DFT results

| Compound | Space group | Case | Functional | Volume in RPBE [Å³ per atom] | Formation energy in RPBE [eV per atom] |
|---|---|---|---|---|---|
| IrSb | P6_3/mmc | compare: mixture | RPBE | 20.33 | -0.156 |